Formula; Space group; System; Method; Result
Ti5O7; C2/m; (10-1) surface; r2SCAN meta-GGA; γ_surf 1.31 J/m^2
orthorhombic MgSiN2; Pna21, orthorhombic; (100) surface; r2SCAN meta-GGA; γ_surf 2.10 J/m^2
Ti2GeO2; P63/mmc; -; r2SCAN meta-GGA; "crystallographic density D_x 5.24 g/cm3; E_hull (compound itself excluded from the hull) 171 meV atom⁻¹; crystal binding energy relative to isolated atoms 5.91 eV per atom; total density of states (TDOS) at E_F 0.36 per eV per atom"
Mn5CP2; Pbam; no spin; r2SCAN+rVV10; calculated E_g 0.00 eV